Computed values

| Formula | Space group | Method | Average Bader charge of Sc [e] | Average Bader charge of Ge [e] |
|---|---|---|---|---|
| GeSc | Immm, orthorhombic | DFT (r2SCAN) | 1.48 | -1.48 |